Relaxed structures from a DFT study of a Si vacancy near the interface of SiO2 on relaxed Si0.75Ge0.25(001)

They can include metastable forms and reference structures, such as a clean host or a free molecule. Learned potentials proposed many of the starting structures, and made any amorphous part.

A periodic cell (Ge24H4O72Si111, charge -3, net moment 1 μB), relaxed in r2SCAN:
211
Lattice="10.9898 0 0 0 10.9898 0 0.0872 0.6446 30.3031" pbc="T T T"
H 2.757 8.306 0.025
O 10.655 5.207 0.101
O 10.967 0.334 0.327
O 5.331 9.092 0.414
O 3.536 10.926 0.382
Ge 6.642 1.17 0.566
Ge 1.772 7.293 0.602
Si 4.735 4.694 0.736
Si 1.004 1.508 0.849
Si 6.6 6.257 0.779
Si 9.53 4.342 0.901
Si 9.913 10.176 0.863
Si 2.79 0.37 1.827
Si 5.798 8.23 1.753
Si 5.632 2.889 1.948
Si 2.938 5.667 1.931
Si 0.156 8.483 1.976
Si 8.25 0.191 2.096
Si 10.866 2.949 2.197
Si 8.259 5.639 2.289
Si 4.204 1.581 3.287
Si 1.498 4.303 3.297
Si 4.265 7.088 3.27
Si 6.993 9.639 3.307
Si 1.608 9.802 3.273
Si 9.744 7.12 3.361
Si 9.585 1.535 3.521
Si 6.981 4.12 3.49
Ge 5.553 11.071 4.627
Ge 0.113 0.103 4.687
Si 2.86 2.938 4.675
Ge 5.562 5.607 4.698
Ge 0.107 5.661 4.702
Si 2.923 8.437 4.672
Si 8.397 8.418 4.75
Si 8.335 2.884 4.911
Ge 1.509 1.535 6.096
Si 4.195 4.25 6.125
Ge 7.02 6.996 6.113
Ge 1.534 7.055 6.099
Si 4.231 9.745 6.116
Si 9.748 9.74 6.149
Ge 6.936 1.45 6.163
Si 9.746 4.277 6.163
Si 0.123 2.902 7.491
Si 5.559 2.879 7.502
Si 2.871 5.624 7.492
Si 8.394 5.625 7.529
Si 0.125 8.389 7.513
Si 5.608 8.387 7.47
Si 2.885 11.11 7.487
Si 8.38 11.088 7.508
Si 9.737 1.517 8.827
Si 1.521 4.229 8.848
Si 6.988 4.235 8.837
Si 4.235 7.018 8.834
Si 7.012 9.709 8.841
Si 4.22 1.498 8.874
Si 9.76 7.01 8.884
Si 1.537 9.725 8.867
Si 2.889 2.893 10.231
Si 8.383 2.882 10.18
Ge 5.588 5.617 10.228
Si 8.367 8.369 10.22
Ge 0.126 11.111 10.221
Ge 5.608 11.057 10.24
Ge 0.162 5.593 10.261
Si 2.914 8.366 10.256
Ge 7.028 1.517 11.601
Si 4.209 4.244 11.646
Si 9.717 4.214 11.595
Si 9.735 9.71 11.587
Ge 1.542 1.516 11.659
Ge 1.635 6.932 11.724
Ge 6.982 7.033 11.656
Si 4.299 9.636 11.697
Si 5.66 2.951 12.945
Si 8.321 5.543 12.946
Si 0.092 8.307 12.922
Si 0.1 2.91 12.995
Si 2.951 11.069 12.99
Si 8.416 11.111 12.959
Si 3.041 5.57 13.239
Si 5.558 8.235 13.19
Si 1.538 9.607 14.212
Si 7.032 9.73 14.249
Si 9.714 1.549 14.312
Si 4.312 1.574 14.284
Si 9.681 6.927 14.265
Si 1.466 4.228 14.399
Si 6.785 4.466 14.364
Ge 4.601 6.504 15.285
Si 8.255 3.013 15.514
Si 8.339 8.329 15.603
Ge 0.135 11.05 15.588
Si 2.828 2.802 15.7
Ge 5.718 11.142 15.653
Ge 0.099 5.71 15.804
Si 2.809 8.239 15.756
Ge 3.774 10.148 16.734
Si 2.03 0.805 16.797
Si 10.094 9.315 16.825
Si 4.023 4.497 16.89
Si 6.621 7.343 16.945
Si 7.063 1.657 16.959
Si 0.885 7.709 17.004
Ge 9.639 4.174 17.086
H 10.571 3.14 17.732
O 7.233 6.127 17.904
O 8.22 1.086 18.028
Si 5.371 2.87 18.058
O 6.304 8.507 18.123
O 3.022 5.007 18.173
H 3.988 9.942 18.225
O 9.67 9.853 18.349
O 1.826 0.709 18.474
O 4.204 1.804 18.56
Si 8.507 5.519 18.715
O 1.022 7.579 18.676
Si 8.781 10.989 19.067
O 9.557 6.681 19.245
Si 2.831 1.604 19.37
Si 2.135 4.531 19.424
O 0.627 5.096 19.372
O 5.986 3.292 19.518
O 1.993 2.956 19.561
Si 0.143 6.618 19.62
Si 6.44 9.086 19.608
O 7.482 10.303 19.755
O 7.931 4.9 20.128
O 9.684 0.703 20.247
O 5 9.616 20.185
Si 6.514 4.306 20.619
O 6.924 7.947 20.686
O 2.787 4.998 20.835
O 5.397 5.458 20.827
O 3.666 7.434 20.834
O 3.205 1.071 20.859
O 0.469 6.942 21.178
Si 3.964 5.937 21.357
Si 4.156 8.879 21.351
Si 10.295 11.33 21.694
O 2.863 9.698 21.843
O 0.893 0.568 21.879
O 6.706 3.491 22.008
O 10.046 9.756 21.964
Si 2.471 11.26 22.044
Si 6.703 8.013 22.286
O 5.218 8.62 22.578
Si 0.292 6.647 22.74
O 9.533 1.169 22.859
O 6.907 6.54 22.898
O 3.95 5.899 22.976
O 7.772 8.979 23.003
O 10.807 5.148 23.138
O 10.012 7.502 23.231
Si 9.37 8.96 23.181
O 2.982 0.654 23.536
Si 6.332 3.125 23.527
O 1.644 6.977 23.589
O 5.016 2.213 23.656
Si 9.065 1.865 24.233
O 7.515 2.246 24.157
Si 3.009 6.347 24.21
O 6.122 4.499 24.368
Si 6.988 5.869 24.364
O 9.939 3.177 24.495
Si 9.989 4.775 24.488
Si 3.955 1.42 24.575
O 8.519 5.438 24.614
O 9.67 9.557 24.618
O 2.73 5.054 25.126
O 3.79 7.424 25.136
O 3.069 2.491 25.388
O 6.397 6.944 25.432
O 9.244 0.929 25.535
O 4.672 11.462 25.694
O 10.812 5.25 25.788
Si 9.945 10.508 25.848
O 0.56 10.67 25.981
Si 3.164 3.899 26.158
Si 5.051 7.534 26.159
O 5.175 9.079 26.622
O 4.615 4.123 26.831
Si 4.467 10.494 27.001
O 9.347 9.847 27.196
O 2.869 10.307 27.183
O 2.18 3.881 27.412
Si 10.588 5.178 27.383
Si 1.384 10.878 27.362
O 4.832 6.639 27.488
O 1.306 1.448 27.707
O 9.096 5.693 27.736
O 10.731 3.65 27.953
Si 5.144 5.122 27.995
O 0.707 6.177 28.029
O 6.721 4.776 28.088
Si 1.181 2.951 28.252
O 5.031 11.065 28.422
O 0.628 10.023 28.503
Si 10.065 9.531 28.616
Si 7.961 5.461 28.864
O 10.131 7.98 28.996
O 4.462 4.939 29.445
Si 0.362 6.972 29.416
O 7.396 6.833 29.547
H 7.449 2.339 29.632
O 1.578 2.968 29.804
O 9.27 10.309 29.772
O 8.568 4.48 30.016
Si 5.094 11.196 30.081

A periodic cell (Ge24H4O72Si111), relaxed in r2SCAN:
211
Lattice="10.9898 0 0 0 10.9898 0 0.0872 0.6446 30.3031" pbc="T T T"
H 2.744 8.289 0.065
O 10.583 5.251 0.158
O 10.944 0.361 0.295
O 5.268 9.07 0.438
O 3.488 10.899 0.386
Ge 6.594 1.141 0.532
Ge 1.736 7.27 0.581
Si 4.692 4.647 0.697
Si 6.564 6.217 0.739
Si 9.89 10.174 0.756
Si 0.968 1.53 0.853
Si 9.48 4.324 0.908
Si 5.763 8.176 1.73
Si 2.731 0.35 1.809
Si 5.589 2.84 1.93
Si 2.879 5.626 1.899
Si 0.105 8.458 1.924
Si 8.208 0.145 2.033
Si 10.803 2.924 2.213
Si 8.185 5.604 2.289
Si 1.537 9.766 3.245
Si 4.158 1.534 3.272
Si 1.449 4.265 3.282
Si 4.221 7.016 3.251
Si 9.693 7.086 3.322
Si 6.956 9.598 3.269
Si 9.52 1.478 3.49
Si 6.92 4.073 3.475
Si 2.859 8.373 4.638
Ge 5.513 11.02 4.608
Si 2.802 2.879 4.666
Ge 5.506 5.549 4.707
Ge 0.057 5.629 4.677
Si 8.34 8.372 4.731
Ge 0.06 11.053 4.679
Si 8.265 2.824 4.893
Ge 6.875 1.393 6.146
Ge 1.452 1.484 6.081
Si 4.134 4.184 6.12
Si 9.686 4.23 6.12
Ge 6.969 6.941 6.088
Ge 1.472 7.012 6.076
Si 4.18 9.674 6.075
Si 9.687 9.696 6.131
Si 5.548 8.31 7.448
Si 2.821 11.029 7.445
Si 5.496 2.796 7.498
Si 0.056 2.852 7.458
Si 2.802 5.576 7.465
Si 8.336 5.571 7.503
Si 0.065 8.338 7.496
Si 8.31 11.039 7.496
Si 4.145 1.387 8.844
Si 9.681 1.464 8.802
Si 1.438 4.195 8.803
Si 6.932 4.169 8.801
Si 4.176 6.938 8.82
Si 6.936 9.643 8.812
Si 1.478 9.667 8.849
Si 9.697 6.958 8.864
Si 2.785 2.801 10.128
Si 8.32 2.825 10.146
Ge 5.528 5.522 10.203
Ge 0.096 5.55 10.242
Si 2.84 8.28 10.234
Si 8.313 8.34 10.19
Ge 5.515 10.937 10.234
Ge 0.077 11.064 10.194
Ge 6.97 1.406 11.511
Si 4.137 4.067 11.534
Ge 1.468 1.496 11.62
Si 9.657 4.164 11.555
Ge 6.929 6.967 11.591
Si 9.701 9.662 11.561
Ge 1.557 6.881 11.723
Si 4.174 9.527 11.722
Si 5.541 2.735 12.86
Si 8.306 5.541 12.886
Si 11.019 8.278 12.949
Si 8.358 11.063 12.895
Si 11.004 2.877 12.975
Si 2.854 11.047 12.953
Si 2.917 5.337 13.091
Si 5.56 8.148 13.184
Si 6.693 4.35 14.103
Si 7.003 9.711 14.236
Si 1.292 9.815 14.181
Si 4.261 1.389 14.33
Si 9.505 1.628 14.265
Si 9.63 6.898 14.294
Si 1.39 4.128 14.434
Ge 4.783 5.879 14.638
Si 8.121 3.118 15.527
Si 8.296 8.345 15.598
Ge 10.856 11.195 15.606
Si 2.77 2.615 15.677
Ge 0.134 5.788 15.811
Ge 5.737 11.024 15.76
Si 2.437 9.26 16.125
Si 4.046 4.363 16.746
Si 1.886 0.563 16.812
Ge 4.67 9.033 16.824
Si 9.949 9.405 16.874
Si 7.087 1.656 16.999
Ge 9.551 4.326 17.046
Si 0.782 7.887 17.075
Si 6.773 7.791 17.293
H 10.394 3.228 17.705
O 3.064 5.096 17.887
O 8.307 1.22 18.038
O 7.148 6.369 18.041
Si 5.373 2.82 18.074
H 4.306 9.452 18.256
O 9.593 9.956 18.396
O 1.921 0.59 18.476
O 4.273 1.668 18.491
O 6.971 8.922 18.461
Si 8.445 5.621 18.735
O 0.96 7.683 18.715
Si 2.246 4.608 19.207
O 0.727 5.148 19.191
Si 8.9 11.206 19.156
Si 2.882 1.595 19.314
O 2.137 3.018 19.266
O 9.574 6.668 19.303
O 5.788 3.43 19.515
Si 0.175 6.607 19.633
Si 6.746 9.436 19.959
O 7.915 4.829 20.056
O 7.655 10.754 20.101
O 9.971 0.889 20.181
O 5.206 9.799 20.343
Si 6.478 4.356 20.622
O 2.967 5.114 20.554
O 3.827 7.58 20.826
O 3.154 1.198 20.855
O 5.525 5.63 20.86
O 7.216 8.271 20.984
O 0.565 6.81 21.182
Si 4.037 6.05 21.29
Si 4.299 8.996 21.432
Si 10.345 11.414 21.691
O 2.961 9.785 21.816
O 9.93 9.856 21.876
O 0.928 0.55 21.991
O 6.634 3.503 21.977
Si 2.515 11.321 22.067
Si 6.821 8.187 22.554
O 5.295 8.739 22.713
O 9.528 1.291 22.776
Si 0.292 6.625 22.758
O 3.868 5.904 22.887
O 6.97 6.659 23.012
O 10.001 7.534 23.089
O 10.786 5.141 23.176
Si 9.486 9.041 23.197
O 7.875 9.092 23.386
O 3.042 0.676 23.549
Si 6.308 3.185 23.525
O 1.618 6.978 23.635
O 4.998 2.285 23.716
O 7.515 2.329 24.12
Si 9.042 1.882 24.193
Si 3.004 6.325 24.19
O 6.116 4.571 24.339
Si 7.03 5.9 24.435
Si 10.004 4.742 24.539
O 10.191 9.608 24.507
Si 3.973 1.436 24.622
O 9.952 3.143 24.575
O 8.545 5.422 24.681
O 2.745 5.008 25.08
O 3.839 7.366 25.113
O 9.126 0.814 25.395
O 3.038 2.448 25.458
O 6.442 6.931 25.542
O 4.71 11.463 25.713
O 10.855 5.219 25.82
Si 10.061 10.559 25.776
O 0.583 11.026 26.075
Si 3.162 3.889 26.157
Si 5.054 7.507 26.188
O 5.172 9.055 26.637
O 4.632 4.106 26.794
Si 4.472 10.474 26.993
O 9.445 9.781 27.059
O 2.875 10.276 27.157
O 2.215 3.934 27.445
Si 10.611 5.112 27.405
Si 1.45 10.954 27.43
O 4.797 6.616 27.52
O 9.114 5.623 27.754
O 1.562 1.46 27.972
O 10.777 3.583 27.972
Si 5.134 5.091 27.974
O 6.709 4.744 28.09
O 0.705 6.115 28.087
Si 1.266 2.992 28.328
O 5.012 11.039 28.434
Si 10.091 9.52 28.518
O 0.652 10.018 28.483
Si 7.956 5.413 28.854
O 10.126 7.981 28.959
O 4.447 4.87 29.426
Si 0.315 6.954 29.419
O 7.401 6.792 29.542
H 7.393 2.327 29.605
O 9.274 10.329 29.653
O 1.57 3.111 29.906
O 8.543 4.435 30.027
Si 5.043 11.164 30.075

A periodic cell (Ge24H4O72Si111, charge -2), relaxed in r2SCAN:
211
Lattice="10.9898 0 0 0 10.9898 0 0.0872 0.6446 30.3031" pbc="T T T"
H 2.751 8.314 0.034
O 10.63 5.23 0.118
O 10.962 0.388 0.292
O 5.296 9.106 0.423
O 3.512 10.939 0.37
Ge 6.615 1.181 0.531
Ge 1.753 7.299 0.578
Si 4.713 4.689 0.714
Si 6.582 6.262 0.745
Si 9.907 10.209 0.774
Si 0.989 1.555 0.857
Si 9.503 4.353 0.898
Si 5.78 8.224 1.734
Si 2.761 0.387 1.807
Si 5.616 2.883 1.94
Si 2.904 5.674 1.912
Si 0.132 8.497 1.932
Si 8.227 0.191 2.043
Si 10.826 2.96 2.208
Si 8.223 5.651 2.274
Si 1.569 9.814 3.248
Si 4.179 1.579 3.276
Si 1.466 4.311 3.287
Si 4.246 7.083 3.251
Si 9.718 7.131 3.332
Si 6.972 9.645 3.276
Si 9.544 1.526 3.496
Si 6.954 4.129 3.475
Ge 5.538 11.076 4.621
Ge 0.091 0.118 4.683
Si 2.826 2.933 4.672
Ge 5.541 5.62 4.702
Ge 0.084 5.679 4.692
Si 2.89 8.434 4.652
Si 8.364 8.425 4.737
Si 8.297 2.881 4.9
Ge 1.475 1.542 6.095
Si 4.157 4.267 6.107
Si 9.715 4.284 6.141
Ge 7.002 6.999 6.107
Ge 1.503 7.071 6.084
Si 4.206 9.74 6.096
Si 9.717 9.751 6.131
Ge 6.898 1.46 6.155
Si 0.087 2.913 7.486
Si 5.523 2.898 7.48
Si 2.83 5.641 7.481
Si 8.377 5.632 7.53
Si 0.098 8.4 7.499
Si 5.575 8.37 7.464
Si 2.851 11.107 7.47
Si 8.342 11.098 7.494
Si 4.171 1.526 8.825
Si 9.702 1.52 8.819
Si 6.956 4.242 8.822
Si 1.465 4.266 8.839
Si 4.201 7 8.841
Si 6.972 9.71 8.811
Si 9.752 7.022 8.886
Si 1.507 9.722 8.86
Si 2.829 2.908 10.182
Si 8.343 2.888 10.167
Ge 5.563 5.599 10.238
Si 8.336 8.377 10.19
Ge 0.105 11.119 10.205
Ge 5.537 11.068 10.155
Ge 0.15 5.627 10.306
Si 2.875 8.354 10.255
Ge 6.985 1.464 11.521
Ge 1.485 1.567 11.632
Si 4.171 4.18 11.622
Si 9.656 4.241 11.589
Ge 6.915 7.094 11.625
Si 4.258 9.673 11.625
Si 9.726 9.702 11.555
Ge 1.664 6.921 11.817
Si 5.56 2.787 12.893
Si 8.241 5.585 12.912
Si 0.045 8.301 12.947
Si 2.878 11.086 12.922
Si 8.379 11.098 12.89
Si 11.024 2.941 12.998
Si 5.423 8.258 13.111
Si 3.085 5.445 13.308
Si 6.971 9.722 14.121
Si 6.672 4.361 14.203
Si 1.321 9.83 14.166
Si 4.249 1.422 14.33
Si 9.541 1.637 14.256
Si 9.62 6.916 14.28
Si 1.449 4.138 14.457
Ge 4.905 5.832 15.144
Si 8.123 3.065 15.513
Si 8.21 8.332 15.539
Ge 10.835 11.152 15.592
Si 2.713 2.523 15.736
Ge 5.753 11.031 15.68
Ge 0.118 5.762 15.782
Si 2.414 9.211 16.12
Si 1.84 0.472 16.828
Si 4.037 4.159 16.795
Ge 4.657 9.092 16.786
Si 9.892 9.343 16.817
Si 7.072 1.615 16.992
Ge 9.544 4.283 17.003
Si 0.739 7.835 17.037
Si 6.646 7.694 17.179
H 10.4 3.215 17.695
O 3.085 4.99 17.941
O 8.299 1.16 18.031
O 7.101 6.29 17.966
Si 5.315 2.657 18.116
H 4.317 9.58 18.206
O 6.92 8.771 18.432
O 9.576 9.883 18.366
O 1.853 0.502 18.509
O 4.271 1.458 18.574
Si 8.395 5.556 18.659
O 0.907 7.613 18.687
Si 8.873 11.119 19.124
Si 2.233 4.513 19.223
O 0.712 5.063 19.199
Si 2.85 1.478 19.331
O 2.143 2.922 19.312
O 9.528 6.576 19.288
O 5.728 3.26 19.583
Si 0.132 6.525 19.59
Si 6.714 9.323 19.904
O 7.853 4.748 19.978
O 7.622 10.644 20.056
O 9.929 0.793 20.187
O 5.184 9.703 20.343
Si 6.442 4.269 20.585
O 2.898 5.03 20.61
O 5.479 5.541 20.821
O 3.782 7.501 20.827
O 3.097 1.105 20.893
O 7.194 8.189 20.973
O 0.504 6.752 21.153
Si 4.004 5.969 21.276
Si 4.273 8.914 21.425
Si 10.302 11.333 21.693
O 2.945 9.699 21.865
O 9.864 9.787 21.902
O 6.658 3.497 21.994
O 0.881 11.421 22.036
Si 2.474 11.23 22.095
Si 6.789 8.099 22.53
Si 0.266 6.559 22.723
O 5.267 8.647 22.711
O 9.507 1.24 22.779
O 3.887 5.853 22.89
O 6.934 6.568 22.991
O 9.987 7.466 23.11
O 10.756 5.079 23.166
Si 9.438 8.96 23.214
O 7.829 8.987 23.403
Si 6.291 3.136 23.514
O 3 0.622 23.577
O 1.603 6.905 23.593
O 4.969 2.243 23.677
O 7.476 2.251 24.123
Si 9.013 1.834 24.189
Si 2.996 6.287 24.164
O 6.101 4.5 24.373
Si 6.994 5.846 24.428
Si 9.972 4.708 24.533
O 10.124 9.531 24.535
Si 3.958 1.402 24.607
O 9.902 3.109 24.582
O 8.517 5.394 24.692
O 2.754 4.981 25.078
O 3.795 7.353 25.096
O 9.12 0.778 25.402
O 3.05 2.424 25.465
O 6.396 6.897 25.516
O 4.718 11.445 25.699
O 10.832 5.195 25.806
Si 10.038 10.512 25.782
O 0.576 10.953 26.05
Si 3.165 3.868 26.16
Si 5.017 7.491 26.164
O 5.14 9.038 26.624
O 4.622 4.083 26.828
Si 4.474 10.473 26.99
O 9.428 9.771 27.09
O 2.875 10.31 27.17
O 2.19 3.928 27.425
Si 10.598 5.146 27.396
Si 1.429 10.951 27.417
O 4.76 6.607 27.5
O 9.104 5.668 27.741
O 1.472 1.473 27.922
O 10.757 3.63 27.996
Si 5.125 5.097 27.984
O 0.697 6.168 28.041
O 6.707 4.78 28.085
Si 1.237 3.004 28.321
O 5.033 11.045 28.419
Si 10.086 9.528 28.547
O 0.65 10.017 28.483
Si 7.952 5.457 28.851
O 10.121 7.994 28.999
O 4.454 4.897 29.443
Si 0.338 6.973 29.411
O 7.393 6.837 29.528
H 7.413 2.36 29.598
O 9.283 10.358 29.671
O 1.591 3.107 29.885
O 8.546 4.482 30.02
Si 5.067 11.198 30.066

A periodic cell (Ge24H4O72Si111), relaxed in r2SCAN:
211
Lattice="10.9898 0 0 0 10.9898 0 0.0872 0.6446 30.3031" pbc="T T T"
H 2.778 8.318 0.021
O 10.685 5.21 0.103
O 10.967 0.339 0.302
O 5.321 9.11 0.419
O 3.548 10.944 0.363
Ge 6.659 1.175 0.52
Ge 1.776 7.292 0.535
Si 4.735 4.682 0.687
Si 6.605 6.253 0.714
Si 0.996 1.517 0.817
Si 9.915 10.169 0.797
Si 9.54 4.347 0.867
Si 5.817 8.216 1.709
Si 2.786 0.387 1.786
Si 5.651 2.88 1.911
Si 2.928 5.67 1.878
Si 0.17 8.471 1.922
Si 8.253 0.187 2.048
Si 10.863 2.949 2.171
Si 8.257 5.65 2.239
Si 4.213 1.58 3.249
Si 4.279 7.066 3.221
Si 1.607 9.799 3.224
Si 1.501 4.3 3.251
Si 9.751 7.117 3.311
Si 7 9.636 3.263
Si 6.993 4.127 3.441
Si 9.587 1.524 3.475
Si 2.865 2.932 4.643
Si 2.938 8.422 4.619
Ge 5.568 11.073 4.591
Ge 0.134 0.11 4.653
Ge 5.577 5.608 4.67
Ge 0.121 5.665 4.658
Si 8.403 8.419 4.712
Si 8.337 2.885 4.866
Ge 1.552 7.056 6.039
Ge 1.518 1.536 6.059
Ge 6.943 1.456 6.112
Si 4.206 4.248 6.084
Si 9.754 4.28 6.107
Ge 7.031 6.997 6.07
Si 4.244 9.735 6.064
Si 9.758 9.749 6.099
Si 0.126 2.904 7.443
Si 2.879 5.632 7.443
Si 0.157 8.396 7.445
Si 5.627 8.386 7.432
Si 2.892 11.098 7.433
Si 5.573 2.871 7.46
Si 8.406 5.631 7.481
Si 8.39 11.112 7.458
Si 4.228 1.476 8.809
Si 9.75 1.523 8.794
Si 1.518 4.239 8.785
Si 7.009 4.227 8.784
Si 4.245 7.017 8.787
Si 9.801 7.02 8.802
Si 1.534 9.737 8.823
Si 7.031 9.731 8.784
Si 2.86 2.851 10.127
Si 8.4 2.887 10.149
Si 8.465 8.437 10.111
Ge 0.163 5.601 10.2
Ge 5.609 5.609 10.157
Si 2.9 8.362 10.197
Ge 0.144 11.13 10.196
Ge 5.616 11.061 10.192
Ge 7.101 7.063 11.445
Si 4.202 4.171 11.49
Ge 1.542 1.537 11.64
Ge 7.056 1.498 11.554
Si 9.753 4.215 11.555
Si 4.247 9.674 11.617
Si 9.779 9.741 11.588
Ge 1.591 6.953 11.663
Si 5.609 2.887 12.844
Si 8.394 5.63 12.831
Si 5.717 8.326 12.909
Si 0.118 2.941 13.008
Si 2.969 5.459 13.024
Si 0.11 8.328 12.96
Si 2.933 11.095 12.991
Si 8.436 11.134 12.962
Si 6.746 4.532 14.074
Ge 4.921 6.388 14.139
Si 4.313 1.561 14.294
Si 9.638 1.674 14.341
Si 9.681 6.951 14.291
Si 1.487 9.711 14.26
Si 7.044 9.745 14.253
Si 1.5 4.21 14.471
Si 8.165 3.224 15.563
Si 8.254 8.302 15.626
Ge 5.794 11.213 15.643
Ge 10.982 11.087 15.653
Si 2.874 2.717 15.771
Ge 0.142 5.791 15.835
Si 2.617 8.942 16.224
Ge 4.396 6.949 16.418
H 4.877 10.382 16.561
Si 2.048 0.425 16.852
Si 9.915 9.348 16.918
Si 7.025 1.775 16.977
Si 0.766 7.824 17.12
Ge 9.602 4.341 17.151
Si 3.898 4.526 17.156
Si 6.637 7.513 17.21
H 10.47 3.204 17.705
O 8.19 1.227 18.034
O 7.225 6.276 18.108
Si 5.363 2.922 18.199
O 6.489 8.805 18.207
O 2.739 4.847 18.287
O 9.437 9.92 18.394
O 2.048 0.453 18.506
O 4.168 1.908 18.69
O 1.003 7.51 18.731
Si 8.502 5.625 18.883
Si 8.68 11.143 19.141
O 9.556 6.769 19.397
Si 2.806 1.529 19.456
O 1.785 2.774 19.607
O 6.166 3.24 19.57
Si 1.948 4.366 19.6
O 0.487 5.042 19.592
Si 6.419 9.287 19.737
Si 0.14 6.622 19.761
O 7.351 10.595 19.906
O 9.695 0.803 20.242
O 4.873 9.602 20.154
O 7.941 4.958 20.259
Si 6.541 4.29 20.717
O 6.946 8.117 20.747
O 5.338 5.366 20.821
O 3.632 7.35 20.812
O 3.169 1.023 20.94
O 2.757 4.84 20.916
O 0.565 7.023 21.258
Si 4.071 8.818 21.339
Si 3.913 5.859 21.382
Si 10.229 11.341 21.71
O 2.77 9.622 21.838
O 0.834 0.499 21.937
O 9.866 9.772 21.877
O 6.727 3.473 22.089
Si 2.413 11.185 22.105
Si 6.655 8.048 22.345
O 5.146 8.62 22.563
Si 0.303 6.705 22.812
O 9.454 1.167 22.866
O 6.833 6.538 22.874
O 3.908 5.894 22.992
O 10.817 5.191 23.125
O 7.708 8.963 23.148
O 9.989 7.544 23.228
Si 9.32 8.992 23.176
O 2.968 0.575 23.575
Si 6.31 3.107 23.604
O 4.984 2.204 23.677
O 1.634 7.021 23.687
Si 9.039 1.871 24.258
O 7.479 2.228 24.257
Si 6.972 5.874 24.35
Si 3.002 6.352 24.254
O 9.917 3.191 24.427
O 6.101 4.507 24.4
Si 9.976 4.784 24.451
O 9.763 9.662 24.537
Si 3.932 1.388 24.591
O 8.511 5.455 24.56
O 2.729 5.043 25.143
O 3.814 7.418 25.16
O 3.032 2.459 25.392
O 6.421 6.956 25.429
O 9.297 0.969 25.57
O 4.668 11.445 25.706
O 10.802 5.235 25.757
Si 9.998 10.538 25.828
O 0.61 10.685 25.997
Si 3.157 3.871 26.152
Si 5.078 7.525 26.173
O 5.201 9.064 26.657
O 4.617 4.074 26.818
Si 4.485 10.478 27.009
O 9.38 9.813 27.139
O 2.896 10.283 27.24
Si 10.589 5.152 27.346
O 2.186 3.875 27.416
Si 1.413 10.864 27.389
O 4.863 6.604 27.487
O 9.099 5.676 27.706
O 1.336 1.427 27.768
O 10.73 3.631 27.933
Si 5.155 5.078 27.964
O 0.7 6.159 28.001
O 6.727 4.72 28.084
Si 1.185 2.947 28.245
O 5.068 11.076 28.418
O 0.632 9.994 28.509
Si 10.066 9.51 28.569
Si 7.966 5.434 28.824
O 10.116 7.965 28.992
O 4.469 4.901 29.423
Si 0.353 6.958 29.372
O 7.399 6.813 29.5
H 7.475 2.349 29.598
O 9.265 10.304 29.722
O 1.568 3.008 29.806
O 8.583 4.476 29.997
Si 5.103 11.204 30.058
